When Cu6GaSn (No. 25) is calculated with r²SCAN, the reflectance (450 nm) is 53 %, the reflectance (550 nm) is 33 %, the reflectance (633 nm) is 71 % and the reflectance (650 nm) is 76 %.
When CaLa2Se3 (No. 71) is calculated with r²SCAN+rVV10, the calculated band gap is 0.00 eV.
We ran r²SCAN+rVV10 on CsPmGeBr6 (P312) and found that its distance to the next valence band is 0.95 eV.
When RbScCr2O8 (No. 164) is calculated with r²SCAN, the calculated least direct gap is 2.64 eV.